Simulation summary

Ba(IO3)2 (C2/c)
functional: r2SCAN
bulk modulus B: 26 GPa

Ba$_{11}$Zr$_5$Sb$_6$O$_{33}$ (R3m)
functional: r2SCAN with independent particles and HSE06's gap, where absorption reaches 1 per μm
absorption onset (α = 1 μm⁻¹): 3.17 eV

Hf2Zr2Al3C6 (P63/mmc)
functional: r2SCAN, with independent particles
film extinction coefficient at 248 nm: 1.60
thin-film refractive index (n) at λ = 248 nm: 2.72

ordered Sn$_3$As$_{3.5}$P$_{0.5}$ (C2), temperature: 900, bands: hse06, carriers: holes, doping: 19
functional: AMSET without the carriers' screening of phonons (r2SCAN's bands fitted to HSE06's, with spin-orbit coupling)
Fröhlich scattering rate for holes in the pristine material at 900 K: 39.4 per ps
S (AMSET, p = 10¹⁹ cm⁻³, T = 900 K): 525 μV/K

cubic Mn$_3$Ga (Fm-3m)
functional: OFR2
ρ: 8.10 g cm⁻³
DOS(E$_F$): 0.63 per eV per atom
measured: Mn3Ga (tetragonal, I4/mmm): density = 7184 kg/m³, or 7.184 g/cm³ (300 K, from X-ray cell)

YInTe$_4$ (I4/mcm)
functional: r2SCAN+rVV10
ρ: 6.06 g cm⁻³
energy above the convex hull of competing phases: 146 meV per atom
E$_{coh}$: 3.58 eV atom⁻¹

TeSe2 (C2)
functional: r2SCAN
enthalpy of formation: 0.0 eV atom⁻¹

Sc$_2$SbTe (R-3m), spin-orbit: if heavy
functional: the bands' velocities (r2SCAN, with PBEsol's spin-orbit correction)
Drude plasma frequency from r2SCAN, SOC-corrected where applicable: 4.05 eV

Ba$_3$As (C2/m)
functional: r2SCAN+rVV10
enthalpy of formation: -0.8 eV atom⁻¹

(110)-oriented Ba$_8$Fe$_7$GaSi$_4$O$_{28}$ surface (P1), another cut of the same face
functional: r2SCAN+U
surface energy γ: 0.8 J m-2

CsKTi4V6O24 (R-3)
functional: r2SCAN+U
magnetization M: 0.0 μB per atom

Ta2O3 (R-3)
functional: r2SCAN
calculated smallest direct gap: 0.72 eV

CsGaSe$_2$-mC64 (C2/c)
functional: HSE06
calculated smallest direct gap: 2.98 eV

BaLa$_4$Si$_3$O$_{13}$ (P-6)
functional: r2SCAN
ρ: 5.38 g cm⁻³
energy above the convex hull of competing phases: 6 meV per atom
E$_{coh}$: 6.81 eV atom⁻¹

CaGe (Pnma)
functional: r2SCAN
cell volume per atom: 25 A^3/atom

LiBeAl3(NO2)F13 (R3m)
functional: r2SCAN+rVV10
bulk modulus B: 40 GPa